La3Pd4Al4 in No. 217 / r2SCAN meta-GGA / electrons per atom (filled shells, La 5d) 2.0 / band centre from the Fermi level (filled shells, La 5d) -2.13 eV / electrons per atom (filled shells, La 4f) 0.2 / band centre from the Fermi level (filled shells, La 4f) -1.80 eV / electrons per atom (filled shells, Pd 4d) 9.3 / band centre from the Fermi level (filled shells, Pd 4d) -3.52 eV
Ni2RhPt in No. 123 / r2SCAN meta-GGA / electrons per atom (filled shells, Ni 3d) 8.7 / band centre from the Fermi level (filled shells, Ni 3d) -2.18 eV / electrons per atom (filled shells, Rh 4d) 8.3 / band centre from the Fermi level (filled shells, Rh 4d) -2.91 eV / electrons per atom (filled shells, Pt 5d) 9.0 / band centre from the Fermi level (filled shells, Pt 5d) -3.67 eV
Au3SnP7 in P21/m / r2SCAN meta-GGA / electrons per atom (filled shells, P 3p) 3.5 / band centre from the valence band top (filled shells, P 3p) -5.15 eV
NaEuSiO4 in Pnma / r2SCAN meta-GGA / electrons per atom (filled shells, O 2p) 5.0 / band centre from the valence band top (filled shells, O 2p) -2.46 eV
C5H5NICl in P-1 / r2SCAN+rVV10 / electrons per atom (filled shells, I 5p) 5.7 / band centre from the valence band top (filled shells, I 5p) -0.43 eV / electrons per atom (filled shells, Cl 3p) 5.0 / band centre from the valence band top (filled shells, Cl 3p) -4.07 eV
CaAgZnIn in No. 216 / r2SCAN meta-GGA / electrons per atom (filled shells, Ag 4d) 9.9 / band centre from the Fermi level (filled shells, Ag 4d) -5.12 eV / electrons per atom (filled shells, Zn 3d) 10 / band centre from the Fermi level (filled shells, Zn 3d) -7.53 eV / electrons per atom (filled shells, In 5s) 1.5 / band centre from the Fermi level (filled shells, In 5s) -5.72 eV
CoNiP in F-43m / r2SCAN meta-GGA / electrons per atom (filled shells, Co 3d) 7.9 / band centre from the Fermi level (filled shells, Co 3d) -2.29 eV / electrons per atom (filled shells, Ni 3d) 8.8 / band centre from the Fermi level (filled shells, Ni 3d) -2.80 eV / electrons per atom (filled shells, P 3p) 3.8 / band centre from the Fermi level (filled shells, P 3p) -5.89 eV
NbNiB in No. 12 / r2SCAN meta-GGA / electrons per atom (filled shells, Nb 4d) 4.2 / band centre from the Fermi level (filled shells, Nb 4d) -2.85 eV / electrons per atom (filled shells, Ni 3d) 8.7 / band centre from the Fermi level (filled shells, Ni 3d) -2.37 eV / electrons per atom (filled shells, B 2p) 2.6 / band centre from the Fermi level (filled shells, B 2p) -3.90 eV
C12H12CoN4O4 in No. 15 / r2SCAN+rVV10 / electrons per atom (filled shells, Co 3d) 7.2 / band centre from the valence band top (filled shells, Co 3d) -1.83 eV / electrons per atom (filled shells, C 2p) 2.5 / band centre from the valence band top (filled shells, C 2p) -5.90 eV / electrons per atom (filled shells, O 2p) 4.6 / band centre from the valence band top (filled shells, O 2p) -5.01 eV
Mg5SnO4(BO3)2 in No. 12 / r2SCAN meta-GGA / electrons per atom (filled shells, Sn 5s) 0.7 / band centre from the valence band top (filled shells, Sn 5s) -6.33 eV / electrons per atom (filled shells, Sn 5p) 0.9 / band centre from the valence band top (filled shells, Sn 5p) -3.56 eV / electrons per atom (filled shells, B 2p) 1.0 / band centre from the valence band top (filled shells, B 2p) -4.23 eV
YScBrCl2 in No. 12 / r2SCAN+rVV10 / electrons per atom (filled shells, Y 4d) 1.8 / band centre from the valence band top (filled shells, Y 4d) -2.72 eV / electrons per atom (filled shells, Sc 3d) 1.7 / band centre from the valence band top (filled shells, Sc 3d) -1.66 eV / electrons per atom (filled shells, Br 4p) 5.4 / band centre from the valence band top (filled shells, Br 4p) -4.91 eV
GdSiBO5 in No. 144 / r2SCAN meta-GGA / electrons per atom (filled shells, Gd 5d) 1.1 / band centre from the valence band top (filled shells, Gd 5d) -3.14 eV / electrons per atom (filled shells, Gd 4f) 7.1 / band centre from the valence band top (filled shells, Gd 4f) -2.78 eV / electrons per atom (filled shells, Si 3p) 0.9 / band centre from the valence band top (filled shells, Si 3p) -4.41 eV
La2Au3InGe4 in No. 115 / r2SCAN meta-GGA / electrons per atom (filled shells, In 5s) 1.1 / band centre from the Fermi level (filled shells, In 5s) -6.60 eV / electrons per atom (filled shells, In 5p) 2.0 / band centre from the Fermi level (filled shells, In 5p) -4.80 eV / electrons per atom (filled shells, Ge 4s) 1.5 / band centre from the Fermi level (filled shells, Ge 4s) -8.96 eV
TlSrAcBr6 in No. 163 / r2SCAN+rVV10 / electrons per atom (filled shells, Tl 6s) 2.0 / band centre from the valence band top (filled shells, Tl 6s) -3.22 eV / electrons per atom (filled shells, Tl 6p) 0.7 / electrons per atom (filled shells, Ac 6d) 1.6 / electrons per atom (filled shells, Ac 5f) 0.4 / band centre from the valence band top (filled shells, Ac 5f) -1.35 eV
Zr6NbAu5 in No. 65 / r2SCAN meta-GGA / electrons per atom (filled shells, Zr 4d) 3.1 / band centre from the Fermi level (filled shells, Zr 4d) -2.14 eV / electrons per atom (filled shells, Nb 4d) 4.6 / band centre from the Fermi level (filled shells, Nb 4d) -1.24 eV / electrons per atom (filled shells, Au 5d) 9.5 / band centre from the Fermi level (filled shells, Au 5d) -5.33 eV
KCdZnCl5 in No. 15 / r2SCAN+rVV10 / electrons per atom (filled shells, K 3p) 6.0 / band centre from the valence band top (filled shells, K 3p) -11.11 eV / electrons per atom (filled shells, Cd 4d) 10 / band centre from the valence band top (filled shells, Cd 4d) -6.43 eV / electrons per atom (filled shells, Zn 3d) 10 / band centre from the valence band top (filled shells, Zn 3d) -4.82 eV